gas-phase reaction [Cu(OtBu)]2 → 2 Cu(OtBu) by a collision-limit estimate on r²SCAN-D4//PBE0-D3(BJ) (remark: not checked against measurements) → common logarithm of an upper bound on the high-pressure-limit rate constant in s⁻¹ at 200 °C -8.0, common logarithm of an upper bound on the high-pressure-limit rate constant in s⁻¹ at 300 °C -3.2, common logarithm of an upper bound on the high-pressure-limit rate constant in s⁻¹ at 400 °C 0.1
gas-phase reaction GeH3(OH) → GeH3 + OH by a collision-limit estimate on PBE0-D3(BJ) (remark: not checked against measurements) → common logarithm of an upper bound on the high-pressure-limit rate constant in s⁻¹ at 200 °C -26.9, common logarithm of an upper bound on the high-pressure-limit rate constant in s⁻¹ at 300 °C -19.2, common logarithm of an upper bound on the high-pressure-limit rate constant in s⁻¹ at 400 °C -13.8
the gas-phase reaction BiMe3 → BiMe2 + Me by a collision-limit estimate on PBE0-D3(BJ) (remark: not checked against measurements) → common logarithm of an upper bound on the high-pressure-limit rate constant in s⁻¹ at 200 °C -5.0, common logarithm of an upper bound on the high-pressure-limit rate constant in s⁻¹ at 300 °C -0.9, common logarithm of an upper bound on the high-pressure-limit rate constant in s⁻¹ at 400 °C 1.9
gas-phase reaction Zn(dmp)2 → Zn(dmp) + dmp, dmp: 3-dimethylaminopropyl by a collision-limit estimate on CCSD(T)//PBE0-D3(BJ) (remark: not checked against measurements) → common logarithm of an upper bound on the high-pressure-limit rate constant in s⁻¹ at 200 °C -16.1, common logarithm of an upper bound on the high-pressure-limit rate constant in s⁻¹ at 300 °C -9.4, common logarithm of an upper bound on the high-pressure-limit rate constant in s⁻¹ at 400 °C -4.7
the gas-phase reaction InBr3(NH2Me) → InBr3 + MeNH2 by a collision-limit estimate on PBE0-D3(BJ) (remark: not checked against measurements) → common logarithm of an upper bound on the high-pressure-limit rate constant in s⁻¹ at 200 °C 4.0, common logarithm of an upper bound on the high-pressure-limit rate constant in s⁻¹ at 300 °C 6.5, common logarithm of an upper bound on the high-pressure-limit rate constant in s⁻¹ at 400 °C 8.2
gas-phase reaction Y(iPr-fmd)3 → Y(iPr-fmd)2 + iPr-fmd, iPr-fmd: N,N'-diisopropylformamidinato by a collision-limit estimate on PBE0-D3(BJ) (remark: not checked against measurements; the functionals disagree widely) → common logarithm of an upper bound on the high-pressure-limit rate constant in s⁻¹ at 200 °C -31.3, common logarithm of an upper bound on the high-pressure-limit rate constant in s⁻¹ at 300 °C -21.8, common logarithm of an upper bound on the high-pressure-limit rate constant in s⁻¹ at 400 °C -15.1
gas-phase reaction YCp2(OtBu) → YCp2 + OtBu by a collision-limit estimate on PBE0-D3(BJ) (remark: not checked against measurements) → common logarithm of an upper bound on the high-pressure-limit rate constant in s⁻¹ at 200 °C -32.7, common logarithm of an upper bound on the high-pressure-limit rate constant in s⁻¹ at 300 °C -23.6, common logarithm of an upper bound on the high-pressure-limit rate constant in s⁻¹ at 400 °C -17.2
gas-phase reaction Zn(NMe2) → Zn + NMe2 by a collision-limit estimate on r²SCAN-D4//PBE0-D3(BJ) (remark: not checked against measurements) → common logarithm of an upper bound on the high-pressure-limit rate constant in s⁻¹ at 200 °C 10.2, common logarithm of an upper bound on the high-pressure-limit rate constant in s⁻¹ at 300 °C 11.1, common logarithm of an upper bound on the high-pressure-limit rate constant in s⁻¹ at 400 °C 11.7
gas-phase reaction Ru(EtCp)(dmpd) → Ru(EtCp) + dmpd, dmpd: 2,4-dimethylpentadienyl by a collision-limit estimate on PBE0-D3(BJ) (remark: not checked against measurements) → common logarithm of an upper bound on the high-pressure-limit rate constant in s⁻¹ at 200 °C -33.2, common logarithm of an upper bound on the high-pressure-limit rate constant in s⁻¹ at 300 °C -23.6, common logarithm of an upper bound on the high-pressure-limit rate constant in s⁻¹ at 400 °C -16.8
gas-phase reaction GaF3(NCMe) → GaF3 + MeCN, NCMe: acetonitrile by a collision-limit estimate on ωB97M(2)//PBE0-D3(BJ) (remark: not checked against measurements) → common logarithm of an upper bound on the high-pressure-limit rate constant in s⁻¹ at 200 °C 4.7, common logarithm of an upper bound on the high-pressure-limit rate constant in s⁻¹ at 300 °C 6.9, common logarithm of an upper bound on the high-pressure-limit rate constant in s⁻¹ at 400 °C 8.4
gas-phase reaction LaCl3(PMe3) → LaCl3 + PMe3 by a collision-limit estimate on PBE0-D3(BJ) (remark: not checked against measurements) → common logarithm of an upper bound on the high-pressure-limit rate constant in s⁻¹ at 200 °C 4.9, common logarithm of an upper bound on the high-pressure-limit rate constant in s⁻¹ at 300 °C 7.3, common logarithm of an upper bound on the high-pressure-limit rate constant in s⁻¹ at 400 °C 9.0
gas-phase reaction LaCp2(OH) → LaCp2 + OH by a collision-limit estimate on PBE0-D3(BJ) (remark: not checked against measurements) → common logarithm of an upper bound on the high-pressure-limit rate constant in s⁻¹ at 200 °C -38.9, common logarithm of an upper bound on the high-pressure-limit rate constant in s⁻¹ at 300 °C -29.3, common logarithm of an upper bound on the high-pressure-limit rate constant in s⁻¹ at 400 °C -22.5
gas-phase reaction Ti(NH2)(OMe)3 → Ti(NH2)(OMe)2 + OMe by a collision-limit estimate on ωB97M-V//PBE0-D3(BJ) (remark: not checked against measurements; unsure, as CCSD(T) disagrees) → common logarithm of an upper bound on the high-pressure-limit rate constant in s⁻¹ at 200 °C -22.4, common logarithm of an upper bound on the high-pressure-limit rate constant in s⁻¹ at 300 °C -15.2, common logarithm of an upper bound on the high-pressure-limit rate constant in s⁻¹ at 400 °C -10.1
gas-phase reaction Te(NCO)2 → Te(NCO) + NCO by a collision-limit estimate on ωB97M(2)//PBE0-D3(BJ) (remark: not checked against measurements) → common logarithm of an upper bound on the high-pressure-limit rate constant in s⁻¹ at 200 °C -9.8, common logarithm of an upper bound on the high-pressure-limit rate constant in s⁻¹ at 300 °C -5.0, common logarithm of an upper bound on the high-pressure-limit rate constant in s⁻¹ at 400 °C -1.5
gas-phase reaction GaEt3(NH2Me) → GaEt3 + MeNH2 by a collision-limit estimate on PBE0-D3(BJ) (remark: not checked against measurements) → common logarithm of an upper bound on the high-pressure-limit rate constant in s⁻¹ at 200 °C 9.8, common logarithm of an upper bound on the high-pressure-limit rate constant in s⁻¹ at 300 °C 11.3, common logarithm of an upper bound on the high-pressure-limit rate constant in s⁻¹ at 400 °C 12.3
the gas-phase reaction BCl2(SMe) → BCl2 + SMe by a collision-limit estimate on r²SCAN-D4//PBE0-D3(BJ) (remark: not checked against measurements) → common logarithm of an upper bound on the high-pressure-limit rate constant in s⁻¹ at 200 °C -26.6, common logarithm of an upper bound on the high-pressure-limit rate constant in s⁻¹ at 300 °C -18.7, common logarithm of an upper bound on the high-pressure-limit rate constant in s⁻¹ at 400 °C -13.2
gas-phase reaction As(tBu)Cl2 → AsCl2 + tBu by a collision-limit estimate on PBE0-D3(BJ) (remark: not checked against measurements) → common logarithm of an upper bound on the high-pressure-limit rate constant in s⁻¹ at 200 °C -4.9, common logarithm of an upper bound on the high-pressure-limit rate constant in s⁻¹ at 300 °C -0.6, common logarithm of an upper bound on the high-pressure-limit rate constant in s⁻¹ at 400 °C 2.5
gas-phase reaction GeCl3I → GeCl2I + Cl by a collision-limit estimate on ωB97M-V//PBE0-D3(BJ) (remark: not checked against measurements) → common logarithm of an upper bound on the high-pressure-limit rate constant in s⁻¹ at 200 °C -21.6, common logarithm of an upper bound on the high-pressure-limit rate constant in s⁻¹ at 300 °C -14.7, common logarithm of an upper bound on the high-pressure-limit rate constant in s⁻¹ at 400 °C -9.9
the gas-phase reaction [GaMe2(NEtMe)]2 → 2 GaMe2(NEtMe) by a collision-limit estimate on ωB97M-V//PBE0-D3(BJ) (remark: not checked against measurements) → common logarithm of an upper bound on the high-pressure-limit rate constant in s⁻¹ at 200 °C 0.7, common logarithm of an upper bound on the high-pressure-limit rate constant in s⁻¹ at 300 °C 4.2, common logarithm of an upper bound on the high-pressure-limit rate constant in s⁻¹ at 400 °C 6.6
gas-phase reaction SiF3(OEt) → SiF3 + OEt by a collision-limit estimate on ωB97M(2)//PBE0-D3(BJ) (remark: not checked against measurements) → common logarithm of an upper bound on the high-pressure-limit rate constant in s⁻¹ at 200 °C -38.2, common logarithm of an upper bound on the high-pressure-limit rate constant in s⁻¹ at 300 °C -28.1, common logarithm of an upper bound on the high-pressure-limit rate constant in s⁻¹ at 400 °C -21.0
gas-phase reaction AsH2(NH2) → AsH2 + NH2 by a collision-limit estimate on r²SCAN-D4//PBE0-D3(BJ) (remark: not checked against measurements) → common logarithm of an upper bound on the high-pressure-limit rate constant in s⁻¹ at 200 °C -9.9, common logarithm of an upper bound on the high-pressure-limit rate constant in s⁻¹ at 300 °C -5.1, common logarithm of an upper bound on the high-pressure-limit rate constant in s⁻¹ at 400 °C -1.7
gas-phase reaction PH2(NHtBu) → PH2 + NHtBu by a collision-limit estimate on CCSD(T)//PBE0-D3(BJ) (remark: not checked against measurements) → common logarithm of an upper bound on the high-pressure-limit rate constant in s⁻¹ at 200 °C -13.8, common logarithm of an upper bound on the high-pressure-limit rate constant in s⁻¹ at 300 °C -8.1, common logarithm of an upper bound on the high-pressure-limit rate constant in s⁻¹ at 400 °C -4.1
gas-phase reaction GeF4(NMe3) → GeF4 + NMe3 by a collision-limit estimate on ωB97M-V//PBE0-D3(BJ) (remark: not checked against measurements) → common logarithm of an upper bound on the high-pressure-limit rate constant in s⁻¹ at 200 °C 8.3, common logarithm of an upper bound on the high-pressure-limit rate constant in s⁻¹ at 300 °C 10.1, common logarithm of an upper bound on the high-pressure-limit rate constant in s⁻¹ at 400 °C 11.3
gas-phase reaction TiF(NMe2)3 → Ti(NMe2)3 + F by a collision-limit estimate on ωB97M-V//PBE0-D3(BJ) (remark: not checked against measurements) → common logarithm of an upper bound on the high-pressure-limit rate constant in s⁻¹ at 200 °C -49.4, common logarithm of an upper bound on the high-pressure-limit rate constant in s⁻¹ at 300 °C -37.8, common logarithm of an upper bound on the high-pressure-limit rate constant in s⁻¹ at 400 °C -29.6
the gas-phase reaction GeCl3(dmae) → GeCl3 + dmae, dmae: 2-dimethylaminoethoxo by a collision-limit estimate on ωB97M(2)//PBE0-D3(BJ) (remark: not checked against measurements) → common logarithm of an upper bound on the high-pressure-limit rate constant in s⁻¹ at 200 °C -21.2, common logarithm of an upper bound on the high-pressure-limit rate constant in s⁻¹ at 300 °C -13.8, common logarithm of an upper bound on the high-pressure-limit rate constant in s⁻¹ at 400 °C -8.6
gas-phase reaction GaH2F → GaHF + H by a collision-limit estimate on ωB97M-V//PBE0-D3(BJ) (remark: not checked against measurements) → common logarithm of an upper bound on the high-pressure-limit rate constant in s⁻¹ at 200 °C -19.3, common logarithm of an upper bound on the high-pressure-limit rate constant in s⁻¹ at 300 °C -13.0, common logarithm of an upper bound on the high-pressure-limit rate constant in s⁻¹ at 400 °C -8.5
the gas-phase reaction Sn(SiH3)Cl3 → SnCl3 + SiH3 by a collision-limit estimate on r²SCAN-D4//PBE0-D3(BJ) (remark: not checked against measurements) → common logarithm of an upper bound on the high-pressure-limit rate constant in s⁻¹ at 200 °C -8.5, common logarithm of an upper bound on the high-pressure-limit rate constant in s⁻¹ at 300 °C -3.8, common logarithm of an upper bound on the high-pressure-limit rate constant in s⁻¹ at 400 °C -0.5
gas-phase reaction WO2(OtBu)2 → WO2(OtBu) + OtBu by a collision-limit estimate on ωB97M-V//PBE0-D3(BJ) (remark: not checked against measurements) → common logarithm of an upper bound on the high-pressure-limit rate constant in s⁻¹ at 200 °C -29.1, common logarithm of an upper bound on the high-pressure-limit rate constant in s⁻¹ at 300 °C -20.4, common logarithm of an upper bound on the high-pressure-limit rate constant in s⁻¹ at 400 °C -14.2
gas-phase reaction InMe2(OSiMe3) → InMe2 + OSiMe3 by a collision-limit estimate on ωB97M(2)//PBE0-D3(BJ) (remark: not checked against measurements) → common logarithm of an upper bound on the high-pressure-limit rate constant in s⁻¹ at 200 °C -27.0, common logarithm of an upper bound on the high-pressure-limit rate constant in s⁻¹ at 300 °C -18.8, common logarithm of an upper bound on the high-pressure-limit rate constant in s⁻¹ at 400 °C -13.1
gas-phase reaction [WOF4]2 → 2 WOF4 by a collision-limit estimate on ωB97M-V//PBE0-D3(BJ) (remark: not checked against measurements; at the collision or kT/h limit) → common logarithm of an upper bound on the high-pressure-limit rate constant in s⁻¹ at 400 °C 13.1
gas-phase reaction GeH2(NHMe2) → GeH2 + HNMe2 by a collision-limit estimate on ωB97M-V//PBE0-D3(BJ) (remark: not checked against measurements) → common logarithm of an upper bound on the high-pressure-limit rate constant in s⁻¹ at 200 °C 5.0, common logarithm of an upper bound on the high-pressure-limit rate constant in s⁻¹ at 300 °C 7.2, common logarithm of an upper bound on the high-pressure-limit rate constant in s⁻¹ at 400 °C 8.7
gas-phase reaction Pt(dmap)2 → Pt(dmap) + dmap, dmap: 1-dimethylamino-2-propoxo by a collision-limit estimate on ωB97M-V//PBE0-D3(BJ) (remark: not checked against measurements; unsure, as CCSD(T) disagrees) → common logarithm of an upper bound on the high-pressure-limit rate constant in s⁻¹ at 200 °C -33.8, common logarithm of an upper bound on the high-pressure-limit rate constant in s⁻¹ at 300 °C -23.9, common logarithm of an upper bound on the high-pressure-limit rate constant in s⁻¹ at 400 °C -16.9